Relaxed structures from a DFT study of these cases:
- an O vacancy with 2 N in place of 2 O beside it near the interface of monoclinic HfO2(001) on amorphous SiO2
- an O vacancy near the interface of monoclinic HfO2(001) on amorphous SiO2

They can include metastable forms and reference structures, such as a clean host or a free molecule. Learned potentials proposed many of the starting structures, and made any amorphous part.

A periodic cell (Hf50N2O175Si39, charge +2), relaxed in r2SCAN:
266
Lattice="11.4649 0 0 0.1224 11.5557 0 0 0 26.6217" pbc="T T T"
O 0.543 4.071 0.049
O 10.508 1.824 0.107
O 2.894 8.629 0.062
O 7.956 8.827 0.113
O 3.464 11.315 0.09
O 1.179 6.733 0.18
O 6.188 4.155 0.337
O 2.81 2.289 0.514
O 9.662 5.297 0.524
O 0.611 9.31 0.479
O 7.468 0.244 0.64
O 5.479 7.016 0.743
Hf 5.697 11.39 0.688
Hf 3.57 6.776 0.932
Hf 10.023 9.007 0.957
Hf 0.806 2.231 1.206
Hf 7.804 4.477 1.261
Hf 9.15 0.77 1.395
Hf 4.754 3.177 1.383
Hf 2.429 10.085 1.524
Hf 0.162 5.583 1.561
Hf 6.853 7.971 1.669
O 1.218 0.304 1.774
O 8.341 2.67 1.837
O 3.657 4.897 1.769
O 5.899 9.716 1.911
O 10.664 7.35 2.007
O 5.509 1.445 2.389
O 10.163 10.681 2.405
O 0.946 3.773 2.536
O 7.782 6.156 2.48
O 3.322 8.355 2.562
O 10.848 1.744 2.737
O 8.645 8.658 2.728
O 1.712 6.272 2.814
O 3.892 10.958 2.776
O 6.341 4.009 2.869
O 3.563 2.834 3.229
O 10.353 5.105 3.228
O 8.174 0.539 3.301
O 1.274 9.721 3.261
O 5.908 7.553 3.498
Hf 0.369 11.546 3.632
Hf 7.189 2.275 3.701
Hf 2.663 4.61 3.676
Hf 9.53 6.958 3.701
Hf 4.873 9.336 3.738
Hf 4.024 1.042 4.019
Hf 10.892 3.346 4.134
Hf 1.813 7.929 4.111
Hf 8.704 10.282 4.086
Hf 6.36 5.679 4.181
O 1.984 0.762 4.42
O 8.892 3.033 4.532
O 4.365 5.352 4.515
O 6.693 9.998 4.483
O 11.271 7.547 4.568
O 10.583 10.53 5.047
O 5.911 1.291 5.068
O 1.342 3.624 5.095
O 8.259 5.908 5.14
O 3.691 8.223 5.173
O 11.183 1.451 5.32
O 2.107 6.071 5.421
O 8.985 8.364 5.384
O 4.415 10.704 5.365
O 6.65 3.763 5.476
O 3.647 2.061 5.908
O 1.413 8.986 5.92
O 8.32 11.273 5.944
O 10.54 4.371 5.971
O 5.997 6.598 6.071
Hf 1.64 1.731 6.246
Hf 10.898 8.618 6.318
Hf 6.33 10.933 6.299
Hf 8.536 4.037 6.376
Hf 3.977 6.345 6.371
Hf 9.946 0.404 6.682
Hf 5.363 2.709 6.741
Hf 3.16 9.636 6.739
Hf 0.817 5.069 6.756
Hf 7.749 7.32 6.788
O 8.984 2.203 7.147
O 6.764 9.097 7.147
O 2.23 11.453 7.078
O 4.46 4.529 7.197
O 11.364 6.86 7.236
O 10.938 10.277 7.645
O 6.268 1.022 7.707
O 1.712 3.365 7.702
O 8.617 5.643 7.805
O 4.06 7.944 7.805
O 0.157 1.294 7.89
O 9.393 8.188 8.035
O 4.838 10.501 7.968
O 2.505 5.922 8.056
O 7.087 3.584 8.173
O 8.881 0.06 8.536
O 2.055 9.28 8.521
O 4.297 2.381 8.575
O 11.198 4.717 8.608
O 6.693 6.987 8.737
Hf 1.14 11.099 8.839
Hf 7.986 1.828 8.95
Hf 3.41 4.214 8.961
Hf 5.714 8.778 8.958
Hf 10.278 6.515 9.053
Hf 4.792 0.558 9.3
Hf 0.232 2.897 9.267
Hf 9.431 9.802 9.341
Hf 2.543 7.546 9.45
Hf 7.166 5.199 9.517
O 2.797 0.158 9.77
O 9.716 2.476 9.81
O 7.435 9.516 9.763
O 0.586 7.118 9.92
O 5.16 4.812 9.972
O 11.305 10.095 10.19
O 6.652 0.812 10.326
O 2.101 3.144 10.274
O 0.506 0.982 10.417
O 9.034 5.397 10.45
O 4.453 7.727 10.486
O 2.891 5.585 10.643
O 5.169 10.194 10.571
O 9.726 7.934 10.724
O 7.469 3.244 10.915
O 4.418 1.59 11.133
O 2.154 8.924 11.146
O 11.394 3.895 11.192
O 9.008 10.959 11.154
Hf 2.351 1.39 11.364
O 6.741 6.126 11.549
Hf 9.455 3.604 11.575
Hf 7.133 10.419 11.609
Hf 4.749 5.926 11.657
Hf 0.124 8.23 11.696
Hf 10.821 11.492 11.775
Hf 6.179 2.075 11.93
Hf 3.854 9.469 11.949
Hf 1.634 4.641 12.078
Hf 8.427 6.998 12.401
O 7.595 8.753 12.425
O 1.498 6.86 12.537
O 3.047 11.317 12.629
O 5.221 3.789 12.694
O 11.13 9.837 12.722
N 9.67 1.717 12.832
O 2.691 2.96 12.802
N 0.795 0.827 12.947
O 7.441 0.806 13.049
O 10.472 6.96 13.12
O 3.989 7.82 13.109
O 5.566 10.614 13.077
O 9.294 4.782 13.18
O 3.351 5.469 13.307
Si 4.086 3.065 13.64
O 0.464 4.732 13.638
Si 2.696 6.941 13.636
O 4.818 1.539 13.749
Si 1.903 11.344 13.844
Si 10.56 5.506 13.959
O 1.891 9.719 14.029
Si 8.732 1.028 14.132
Si 5.183 0.001 14.366
O 8.042 6.866 14.36
O 9.673 11.29 14.708
O 3.809 3.509 15.116
O 2.059 7.432 15.06
O 4.2 10.768 15.232
O 1.915 0.421 15.331
O 6.325 0.285 15.444
O 8.224 1.903 15.418
Si 1.451 8.918 15.399
O 11.331 9.154 15.519
O 10.444 5.415 15.557
O 8.724 9.089 15.601
Si 8.102 7.598 15.787
Si 9.98 10.052 15.781
Si 6.912 1.508 16.342
Si 3.015 11.065 16.303
O 6.633 7.76 16.414
O 5.947 2.807 16.457
Si 4.549 3.643 16.542
O 2.242 9.668 16.614
O 4.717 5.226 16.765
O 8.939 6.855 16.975
Si 10.231 5.903 17.086
O 10.141 10.646 17.269
O 3.416 0.334 17.552
O 3.505 3.006 17.578
O 0.074 6.753 17.553
O 4.473 7.795 17.669
O 7.133 0.872 17.804
Si 6.011 8.344 17.779
O 6.311 9.929 17.801
Si 4.127 6.22 17.918
O 2.543 6.03 18.022
O 10.042 4.716 18.197
Si 3.076 1.696 18.401
O 1.499 1.679 18.684
Si 1.168 6.474 18.728
Si 7.004 11.081 18.72
Si 10.061 10.681 18.9
O 4.895 5.725 19.25
O 6.585 7.739 19.182
O 8.475 10.668 19.277
O 10.703 0.452 19.4
O 1.41 7.803 19.587
O 10.821 9.437 19.618
O 3.999 1.696 19.697
Si 10.719 4.441 19.68
O 0.627 5.298 19.69
Si 0.374 1.507 19.848
O 5.93 11.309 19.904
O 11.067 2.905 19.98
Si 6.092 6.462 20.05
O 7.34 5.477 20.288
Si 0.729 9.011 20.391
O 1.817 10.22 20.411
Si 4.832 0.76 20.713
O 9.771 4.911 20.898
O 1.16 1.051 21.211
O 5.87 1.7 21.5
Si 8.3 5.041 21.52
O 5.445 6.829 21.497
O 3.667 0.021 21.597
Si 2.181 11.287 21.592
O 0.457 8.589 21.943
O 5.221 4.183 21.976
O 7.752 3.609 22.113
Si 6.262 2.998 22.358
Si 5.031 5.686 22.567
O 8.273 6.208 22.668
O 1.683 10.628 23.009
O 3.539 5.801 23.112
Si 0.712 9.341 23.36
O 6.086 2.47 23.892
O 6 5.811 23.859
Si 7.388 6.595 23.985
O 10.751 9.785 23.957
O 10.137 0.683 24.329
O 7.106 8.156 24.264
O 11.223 2.974 24.413
O 1.73 4.621 24.365
O 1.328 8.396 24.536
O 8.265 10.415 24.513
O 3.563 1.415 24.588
Si 3.232 5.138 24.563
O 10.735 5.499 24.75
Si 9.799 10.756 24.803
Si 4.843 2.413 24.9
O 4.172 3.871 24.962
Si 0.34 4.34 25.055
Si 11.099 1.599 25.201
O 8.159 6.014 25.296
Si 7.273 9.397 25.3
O 1.144 1.078 25.674
O 3.453 6.193 25.712
O 5.941 10.175 25.743
Si 9.698 6.204 25.762
Si 2.781 1.087 25.971
O 10.154 7.714 26.003
Si 1.393 8.211 26.142
O 5.252 1.815 26.378
O 9.976 10.761 26.426

A periodic cell (Hf50N2O175Si39, charge -4), relaxed in r2SCAN:
266
Lattice="11.4649 0 0 0.1224 11.5557 0 0 0 26.6217" pbc="T T T"
O 10.554 1.802 0.112
O 0.508 4.152 0.105
O 2.868 8.671 0.092
O 7.921 8.83 0.097
O 3.476 11.332 0.101
O 1.188 6.756 0.191
O 6.092 4.223 0.298
O 2.718 2.292 0.439
O 9.581 5.318 0.541
O 0.564 9.325 0.515
O 7.422 0.269 0.568
Hf 5.673 11.428 0.725
O 5.398 7.04 0.815
Hf 3.474 6.797 1.013
Hf 9.978 9.033 0.992
Hf 7.705 4.496 1.252
Hf 9.139 0.785 1.375
Hf 0.8 2.25 1.422
Hf 4.699 3.198 1.397
Hf 0.099 5.604 1.597
Hf 2.413 10.119 1.58
O 1.176 0.292 1.741
O 8.188 2.672 1.743
O 3.594 4.897 1.746
Hf 6.807 7.988 1.7
O 5.885 9.749 1.902
O 10.62 7.391 1.995
O 5.446 1.456 2.346
O 10.113 10.67 2.374
O 7.727 6.167 2.479
O 0.916 3.949 2.581
O 3.331 8.388 2.567
O 10.492 1.769 2.653
O 8.598 8.67 2.727
O 6.258 4.029 2.831
O 1.736 6.361 2.776
O 3.885 10.988 2.778
O 3.492 2.852 3.216
O 8.088 0.534 3.253
O 10.326 5.156 3.25
O 1.276 9.776 3.278
O 5.9 7.601 3.523
Hf 0.249 0.176 3.605
Hf 7.172 2.298 3.673
Hf 2.606 4.657 3.71
Hf 9.509 6.978 3.723
Hf 4.862 9.38 3.772
Hf 3.982 1.072 4.058
Hf 10.938 3.279 4.1
Hf 1.785 7.999 4.127
Hf 8.697 10.321 4.093
Hf 6.329 5.695 4.195
O 2.034 0.67 4.532
O 8.856 3.053 4.473
O 4.334 5.405 4.482
O 11.244 7.604 4.546
O 6.676 10.038 4.471
O 5.89 1.338 5.032
O 10.559 10.604 5.043
O 1.387 3.637 5.129
O 8.237 5.95 5.126
O 3.667 8.274 5.165
O 11.182 1.503 5.336
O 6.619 3.814 5.404
O 2.073 6.106 5.404
O 8.966 8.402 5.38
O 4.416 10.738 5.375
O 3.638 2.084 5.921
O 10.538 4.359 5.946
O 1.385 9.004 5.937
O 8.295 11.309 5.929
O 5.97 6.607 6.066
Hf 1.631 1.741 6.289
Hf 8.53 4.052 6.326
Hf 10.867 8.655 6.338
Hf 6.309 10.97 6.317
Hf 3.938 6.373 6.386
Hf 9.936 0.422 6.691
Hf 5.358 2.763 6.733
Hf 0.784 5.073 6.771
Hf 7.729 7.348 6.802
Hf 3.131 9.678 6.766
O 8.949 2.219 7.078
O 6.731 9.122 7.102
O 2.214 11.478 7.115
O 4.4 4.553 7.156
O 11.332 6.878 7.198
O 6.23 1.061 7.657
O 1.688 3.372 7.725
O 10.919 10.293 7.652
O 8.606 5.651 7.762
O 4.03 7.971 7.77
O 0.132 1.311 7.911
O 7.046 3.628 8.034
O 2.474 5.937 8.043
O 9.374 8.21 8.033
O 4.812 10.528 7.964
O 8.878 0.106 8.523
O 2.033 9.309 8.523
O 4.29 2.436 8.554
O 11.197 4.75 8.603
O 6.688 7.027 8.694
Hf 7.942 1.877 8.904
Hf 1.102 11.137 8.904
Hf 3.346 4.219 8.986
Hf 5.7 8.817 8.955
Hf 10.258 6.54 9.069
Hf 4.699 0.615 9.337
Hf 0.215 2.919 9.338
Hf 9.429 9.853 9.39
Hf 7.15 5.21 9.464
Hf 2.51 7.576 9.466
O 2.717 0.21 9.746
O 9.668 2.563 9.73
O 7.425 9.542 9.701
O 5.118 4.87 9.893
O 0.556 7.128 9.916
O 6.623 0.852 10.23
O 11.324 10.101 10.223
O 2.066 3.18 10.317
O 8.968 5.519 10.412
O 4.462 7.724 10.4
O 0.428 1.033 10.476
O 5.186 10.232 10.532
O 7.399 3.314 10.632
O 2.843 5.617 10.647
O 9.723 7.971 10.722
O 4.353 1.617 11.12
O 2.152 8.853 11.132
O 8.993 10.918 11.132
O 11.304 3.929 11.206
O 6.71 6.109 11.529
Hf 2.25 1.185 11.616
Hf 9.32 3.486 11.62
Hf 4.725 5.923 11.637
Hf 7.108 10.454 11.61
Hf 0.127 8.328 11.72
Hf 6.177 2.187 11.806
Hf 10.664 0.09 11.906
Hf 3.904 9.477 11.918
Hf 1.58 4.593 12.029
Hf 8.454 6.995 12.284
O 7.542 8.712 12.327
O 3.196 11.165 12.407
O 5.092 3.852 12.569
O 1.462 6.913 12.612
N 9.585 1.751 12.676
O 10.943 9.826 12.747
O 2.588 2.928 12.835
O 7.154 0.643 12.876
O 4.038 7.723 13.036
N 0.794 0.692 13.073
O 9.269 4.877 13.098
O 10.467 7.007 13.133
O 5.527 10.405 13.157
O 3.301 5.412 13.281
Si 4.036 3.062 13.544
Si 8.139 1.894 13.554
O 0.45 4.748 13.64
Si 2.734 6.904 13.595
O 4.76 1.553 13.666
Si 10.542 5.525 13.893
Si 5.184 11.552 14.242
O 8.077 6.917 14.327
O 1.636 9.823 14.287
Si 0.889 11.336 14.437
O 3.865 3.516 15.052
O 2.333 7.398 15.101
O 3.988 10.956 15.14
O 10.861 11.044 15.113
O 8.157 1.775 15.242
O 6.146 0.229 15.42
O 10.379 5.343 15.517
Si 1.621 8.794 15.535
O 8.975 9.126 15.511
Si 8.237 7.676 15.705
O 1.574 0.408 15.753
O 11.531 8.614 15.942
Si 10.376 9.771 15.969
Si 6.895 1.412 16.195
Si 2.927 11.09 16.322
O 6.786 7.879 16.393
O 5.956 2.735 16.477
Si 4.573 3.579 16.474
O 2.43 9.579 16.727
O 4.752 5.161 16.77
O 9.033 6.917 16.95
Si 10.234 5.847 17.03
O 3.482 2.985 17.507
O 0.146 6.54 17.541
O 10.209 10.254 17.503
O 3.433 0.301 17.607
O 4.579 7.721 17.633
O 7.227 0.811 17.683
Si 6.091 8.334 17.752
Si 4.193 6.165 17.907
O 6.303 9.923 17.863
O 2.616 6.014 18.132
O 9.983 4.699 18.209
Si 3.061 1.69 18.352
O 1.481 1.708 18.673
Si 7.023 11.12 18.679
Si 1.181 6.373 18.753
Si 10.039 10.576 19.05
O 4.964 5.683 19.246
O 6.646 7.715 19.169
O 10.718 0.376 19.409
O 8.444 10.703 19.368
O 1.289 7.726 19.613
O 3.944 1.779 19.694
Si 10.684 4.389 19.666
O 0.635 5.183 19.708
Si 0.361 1.469 19.817
O 5.936 11.437 19.838
O 10.717 9.4 19.947
O 10.991 2.837 19.962
Si 6.126 6.46 20.045
O 7.369 5.48 20.311
O 1.8 10.137 20.424
Si 0.706 8.928 20.495
Si 4.801 0.825 20.664
O 9.772 4.867 20.921
O 1.16 1.009 21.173
O 3.664 0.003 21.517
O 5.811 1.75 21.506
O 5.442 6.854 21.47
Si 8.306 5.04 21.555
Si 2.18 11.249 21.562
O 5.19 4.231 21.962
O 0.558 8.483 22.046
O 7.715 3.625 22.141
Si 6.208 3.037 22.382
Si 5.005 5.732 22.565
O 8.28 6.228 22.675
O 1.712 10.612 22.988
O 3.521 5.882 23.112
Si 0.728 9.353 23.411
O 5.998 5.843 23.83
O 6.028 2.511 23.9
O 10.743 9.845 23.889
Si 7.379 6.637 23.993
O 7.088 8.196 24.238
O 10.117 0.733 24.339
O 1.663 4.801 24.389
O 11.378 2.938 24.464
O 8.258 10.421 24.477
O 3.535 1.414 24.581
Si 3.192 5.228 24.586
O 1.319 8.443 24.596
O 10.632 5.422 24.759
Si 9.786 10.793 24.785
Si 4.77 2.447 24.915
O 4.088 3.902 24.862
Si 0.328 4.356 25.126
Si 11.168 1.555 25.245
O 8.117 6.04 25.295
Si 7.249 9.438 25.31
O 1.149 0.819 25.498
O 3.492 6.253 25.729
O 5.91 10.205 25.711
Si 9.662 6.207 25.787
Si 2.712 1.051 25.956
O 10.136 7.713 25.978
Si 1.369 8.246 26.208
O 5.212 1.878 26.371
O 9.961 10.75 26.389

A periodic cell (Hf50N2O175Si39, charge -3, net moment 1 μB), relaxed in r2SCAN:
266
Lattice="11.4649 0 0 0.1224 11.5557 0 0 0 26.6217" pbc="T T T"
O 10.547 1.816 0.117
O 0.528 4.15 0.096
O 2.874 8.669 0.093
O 7.927 8.838 0.103
O 3.48 11.329 0.098
O 1.187 6.757 0.2
O 6.121 4.211 0.296
O 2.75 2.293 0.436
O 9.604 5.318 0.538
O 0.572 9.326 0.517
O 7.451 0.266 0.614
Hf 5.687 11.43 0.715
O 5.412 7.034 0.808
Hf 3.49 6.796 0.999
Hf 9.982 9.036 0.988
Hf 0.825 2.259 1.328
Hf 7.728 4.507 1.253
Hf 9.151 0.808 1.402
Hf 4.717 3.206 1.389
Hf 0.111 5.607 1.601
Hf 2.413 10.118 1.572
O 3.59 4.895 1.737
Hf 6.807 7.998 1.696
O 1.181 0.296 1.76
O 8.251 2.693 1.772
O 5.865 9.75 1.894
O 10.618 7.385 1.998
O 5.46 1.462 2.352
O 10.123 10.689 2.385
O 7.733 6.178 2.474
O 0.893 3.886 2.582
O 3.311 8.382 2.573
O 10.639 1.763 2.709
O 8.601 8.685 2.724
O 6.268 4.033 2.823
O 1.718 6.332 2.789
O 3.87 10.989 2.783
O 3.501 2.855 3.206
O 10.318 5.156 3.248
O 8.126 0.568 3.284
O 1.255 9.761 3.276
O 5.9 7.608 3.521
Hf 0.234 0.088 3.63
Hf 7.155 2.311 3.687
Hf 2.606 4.647 3.708
Hf 9.495 6.996 3.727
Hf 4.848 9.38 3.772
Hf 3.98 1.075 4.049
Hf 10.881 3.346 4.143
Hf 1.782 7.976 4.139
Hf 8.678 10.325 4.104
Hf 6.32 5.702 4.193
O 1.984 0.738 4.465
O 8.848 3.084 4.474
O 4.324 5.406 4.47
O 6.661 10.059 4.457
O 11.236 7.593 4.55
O 5.88 1.338 5.031
O 10.562 10.596 5.037
O 1.339 3.648 5.11
O 8.228 5.955 5.123
O 3.661 8.274 5.166
O 11.174 1.503 5.316
O 6.605 3.809 5.393
O 2.069 6.104 5.405
O 8.958 8.409 5.373
O 4.392 10.747 5.365
O 3.614 2.084 5.901
O 1.375 9.001 5.93
O 8.291 11.284 5.946
O 10.511 4.377 5.956
O 5.961 6.597 6.062
Hf 1.61 1.748 6.295
Hf 10.858 8.649 6.348
Hf 6.29 10.97 6.324
Hf 8.492 4.064 6.351
Hf 3.93 6.369 6.393
Hf 9.924 0.432 6.707
Hf 5.336 2.761 6.736
Hf 0.777 5.085 6.789
Hf 7.714 7.353 6.806
Hf 3.12 9.676 6.772
O 8.925 2.219 7.06
O 4.383 4.549 7.149
O 6.704 9.117 7.083
O 2.184 11.476 7.079
O 11.329 6.885 7.206
O 10.906 10.29 7.647
O 6.217 1.06 7.653
O 1.672 3.37 7.713
O 8.592 5.653 7.764
O 4.015 7.965 7.767
O 0.116 1.315 7.901
O 7.025 3.633 8.017
O 2.46 5.931 8.043
O 9.36 8.208 8.026
O 4.795 10.529 7.954
O 8.885 0.116 8.535
O 4.271 2.433 8.54
O 2.025 9.315 8.523
O 11.188 4.758 8.597
O 6.675 7.031 8.687
Hf 7.928 1.882 8.909
Hf 1.091 11.144 8.903
Hf 3.334 4.218 8.996
Hf 5.676 8.813 8.954
Hf 10.243 6.543 9.081
Hf 4.693 0.62 9.347
Hf 0.196 2.926 9.349
Hf 9.417 9.847 9.395
Hf 7.126 5.213 9.471
Hf 2.499 7.574 9.477
O 2.707 0.222 9.728
O 9.652 2.592 9.7
O 7.407 9.552 9.676
O 5.1 4.867 9.886
O 0.544 7.123 9.919
O 6.624 0.842 10.231
O 11.314 10.118 10.226
O 2.054 3.183 10.313
O 8.95 5.524 10.412
O 4.451 7.726 10.394
O 0.418 1.037 10.468
O 5.165 10.229 10.523
O 7.384 3.304 10.599
O 2.829 5.623 10.652
O 9.712 7.974 10.715
O 4.356 1.636 11.111
O 2.14 8.838 11.139
O 8.977 10.889 11.142
O 11.288 3.953 11.193
O 6.697 6.085 11.519
Hf 2.241 1.19 11.611
Hf 9.287 3.508 11.611
Hf 7.084 10.435 11.592
Hf 4.709 5.909 11.652
Hf 0.119 8.293 11.736
Hf 6.189 2.189 11.816
Hf 10.668 0.048 11.898
Hf 3.893 9.47 11.924
Hf 1.563 4.592 12.041
Hf 8.432 6.981 12.292
O 7.491 8.684 12.289
O 3.192 11.168 12.388
N 9.558 1.778 12.589
O 5.085 3.853 12.576
O 1.454 6.903 12.643
O 2.58 2.923 12.83
O 10.957 9.798 12.757
O 7.112 0.676 12.87
O 4.041 7.702 13.023
N 0.782 0.678 13.062
O 9.232 4.852 13.119
O 10.451 6.969 13.108
O 5.528 10.413 13.144
O 3.292 5.4 13.289
Si 4.026 3.059 13.548
O 0.425 4.72 13.64
Si 2.74 6.895 13.612
Si 8.489 1.166 13.736
O 4.754 1.552 13.664
Si 10.517 5.497 13.899
Si 5.079 0.001 14.243
O 8.075 6.933 14.323
O 1.675 9.82 14.282
Si 0.931 11.333 14.437
O 3.841 3.508 15.054
O 2.373 7.404 15.117
O 8.121 1.885 15.221
O 4.039 10.927 15.158
O 10.936 11.033 15.165
O 6.185 0.255 15.398
O 10.368 5.335 15.52
Si 1.651 8.8 15.542
O 9.012 9.118 15.502
O 1.646 0.441 15.711
Si 8.248 7.684 15.707
O 0.098 8.592 15.932
Si 10.412 9.751 15.983
Si 6.885 1.46 16.195
Si 2.964 11.104 16.325
O 6.797 7.905 16.388
O 5.93 2.759 16.485
Si 4.546 3.601 16.477
O 2.435 9.605 16.736
O 4.729 5.185 16.75
O 9.03 6.912 16.95
Si 10.23 5.84 17.035
O 3.463 3.015 17.521
O 0.144 6.53 17.537
O 10.229 10.209 17.521
O 3.46 0.328 17.605
O 4.586 7.744 17.624
O 7.222 0.841 17.674
Si 6.097 8.359 17.745
O 6.302 9.948 17.846
Si 4.195 6.19 17.899
O 2.621 6.043 18.14
O 9.98 4.694 18.213
Si 3.062 1.708 18.358
O 1.482 1.696 18.674
Si 7.02 11.144 18.666
Si 1.177 6.375 18.753
Si 10.036 10.574 19.057
O 4.983 5.7 19.227
O 6.652 7.742 19.164
O 10.718 0.375 19.4
O 8.44 10.72 19.352
O 1.261 7.728 19.615
O 3.941 1.798 19.703
Si 10.691 4.386 19.666
O 0.644 5.176 19.703
Si 0.36 1.465 19.817
O 5.933 11.453 19.828
O 10.994 2.835 19.967
Si 6.139 6.478 20.032
O 10.698 9.412 19.985
O 7.382 5.501 20.308
O 1.794 10.131 20.433
Si 0.693 8.929 20.504
Si 4.799 0.832 20.661
O 9.785 4.872 20.923
O 1.153 1.005 21.178
O 3.663 0.005 21.513
O 5.811 1.747 21.515
Si 8.317 5.048 21.547
O 5.451 6.859 21.463
Si 2.18 11.248 21.561
O 5.199 4.232 21.96
O 7.724 3.63 22.13
O 0.559 8.479 22.058
Si 6.22 3.04 22.372
Si 5.018 5.736 22.554
O 8.293 6.227 22.68
O 1.72 10.615 22.997
O 3.535 5.878 23.11
Si 0.741 9.352 23.413
O 6.004 5.847 23.828
O 6.049 2.522 23.899
O 10.763 9.845 23.917
Si 7.388 6.634 23.99
O 7.097 8.194 24.244
O 10.121 0.734 24.344
O 1.683 4.782 24.382
O 11.355 2.954 24.461
O 8.273 10.423 24.485
O 3.554 1.416 24.574
Si 3.209 5.223 24.578
O 1.33 8.436 24.6
O 10.658 5.449 24.761
Si 9.799 10.793 24.796
Si 4.794 2.45 24.908
O 4.104 3.902 24.887
Si 0.339 4.367 25.112
Si 11.158 1.572 25.239
O 8.128 6.044 25.3
Si 7.263 9.437 25.305
O 1.152 0.868 25.539
O 3.488 6.253 25.725
O 5.932 10.221 25.712
Si 9.672 6.216 25.785
Si 2.739 1.053 25.945
O 10.139 7.724 25.987
Si 1.375 8.244 26.206
O 5.231 1.869 26.368
O 9.969 10.763 26.405
